{"formula": "NbPt2", "sg": "#71", "xc": "DFT (PBEsol)", "electron-phonon resistivity at 300 K [μΩ·cm]": 11.1}
{"formula": "V4Cu2CN", "sg": "P-3m1", "xc": "DFT (PBEsol)", "electron-phonon resistivity at 300 K [μΩ·cm]": 41.1}
{"formula": "Rh2AgSn", "sg": "#225", "xc": "DFT (r2SCAN)", "electron-phonon resistivity at 300 K [μΩ·cm]": 5.4}
{"formula": "Zr6AuAg", "sg": "#200", "xc": "DFT (PBEsol)", "electron-phonon resistivity at 300 K [μΩ·cm]": 55.3}